First-principles data

Within HISS, a Ge3≡Ge• dangling bond near the GeO2/Ge(001) interface (1.5 Å into the Ge from interface 2, total charge +1, reaction: Ge-H + H on an anion → bare Ge + H2) (remark: one path at one site in one model; the reactants have a lower arrangement; not checked against measurements) is found to have an energy of the initial state with respect to a lone neutral dangling bond, a free H2 molecule and a hole at the Ge VBM of -0.91 eV.